Crystal, Case, Theory, Remark, Result
reaction 2 RuCl4(g) + 7 SiH4(g) → Ru2Si3(s) + 4 SiCl2(g) + 14 H2(g), -, ωB97M(2) with measured sublimation enthalpies and rev-vdW-DF2's formation energy of the solid, the same calculation in ωB97M-V missed its lab check, enthalpy change of the reaction at 298 K -8.93 eV
amorphous In-Ga-Zn oxide (In:Ga:Zn = 2:1:1), "O atom (bonded to 2 In and 1 Ga; 3.47 Å from the defect) at interstitial H (charge -1; as H on metal; nearest metals Zn at 1.6 Å, Zn at 1.7 Å, In at 2.6 Å, Ga at 2.9 Å and Zn at 3.2 Å)", LAK on r²SCAN geometries, such values missed their lab check; a learned potential made the glass; usually not the lowest form at this charge; includes a lasting rearrangement of the glass, nuclear quadrupole coupling constant C_Q of ¹⁷O 5.18 MHz
grain boundary diffusion of Te along the Σ5 (310)[001] symmetric tilt grain boundary in fcc Ag, -, r2SCAN, this method missed its lab check, excess energy of Te on a substitutional site over the most favorable Te configuration there 0.00 eV; energy of the Te_Ag–V_Ag pair relative to the most stable Te state there 0.21 eV; Te interstitial(cy) energy relative to the Te ground-state configuration there 0.24 eV
gaseous CHClI2, name: chlorodiiodomethane, r²SCAN-D4//ωB97X-D3(BJ), this method's mean absolute error is over its lab check's limit, IE_v 9.00 eV